First-principles data

crystal, space group, system, method, remark, result
SnHfSe4, "I4_1/a, no. 88", -, PBEsol, doubtful, density of states N(E) averaged over approximately EF ± 0.4 eV 0.217 states/eV per atom
MoW2NbSi8, "P2/m, no. 10", "(010) biaxial strain, ε = +0.75%", LDA, -, density of states N(E) averaged over approximately EF ± 0.4 eV 0.214 states/eV per atom; strain energy per atom 2.014 meV per atom; average in-plane stress (tensile positive) 3.200 GPa
Ru3PbO8, "C2/m, no. 12", uniaxially strained by -1% along [001], WC, -, density of states N(E) averaged over approximately EF ± 0.4 eV 0.590 states/eV per atom
Co8Mo2NbTa, "P3m1, no. 156", uniaxially strained by -1% along [1-100], r²SCAN, -, density of states N(E) averaged over approximately EF ± 0.4 eV 1.111 states/eV per atom; degree of spin polarisation around EF -28.07 %; max. atomic spin moment ms 1.852 μB